First-principles data

Task: estimate the HSE06 result for NiNb2O6 (C2/m).
Answer: lowest ω_opt(Γ) (< 0 if imaginary) -111.7 1/cm

Task: estimate the GFN1-xTB (tight binding) result for Ga2Al2P3Sb (R3m).
Answer: lowest ω_opt(Γ) (< 0 if imaginary) 27.88 1/cm

Task: estimate the PET-OMat-S (machine-learned potential) result for YZn2Ga (Amm2, No. 38).
Answer: lowest ω_opt(Γ) (< 0 if imaginary) 71.89 1/cm

Q: What does r²SCAN give for FrOsF6 (R-3m, No. 166) (-2% (10-10) biaxial strain)?
A: The lowest ω_opt(Γ) (< 0 if imaginary) is -39.92 1/cm.

Q: What does GGA-PBEsol give for In4Al3Sb3As4 (R3m, No. 160)?
A: The lowest ω_opt(Γ) (< 0 if imaginary) is 23.79 1/cm.

Task: estimate the r²SCAN result for aluminum nitride (P42/mnm, No. 136) (-1% (110) biaxial strain).
Answer: lowest ω_opt(Γ) (< 0 if imaginary) 121.2 1/cm, average κL at 300 K 259.8 W/mK, lattice thermal conductivity perpendicular to the c axis at 300 K 224.9 W/mK, c-axis phonon thermal conductivity κph at T = 300 K 329.6 W/mK and average lattice thermal conductivity of the isotopically pure crystal at 300 K 260.1 W/mK
Measurements on unstrained AlN (P63mc) find a thermal conductivity of 170 W/(m K) (manufacturer's data). Measurements on unstrained AlN (wurtzite, P63mc) find a thermal conductivity of 2.85 W/(cm K) (300 K, highest measured value) and a thermal conductivity of 180 W/(m K) (ceramic).

Task: estimate the GGA-PBEsol result for Cs4TlI4Cl (I4) (+1.6% uniaxial strain along [100], other dimensions held).
Answer: lowest ω_opt(Γ) (< 0 if imaginary) 23.82 1/cm

Task: estimate the r²SCAN result for Ba3SrTa2O9 (P-3m1, No. 164).
Answer: lowest ω_opt(Γ) (< 0 if imaginary) -89.28 1/cm, mean clamped-ion dielectric constant 4.096, n_avg (long-wavelength limit, mean over directions) 2.024 and ne − no -0.055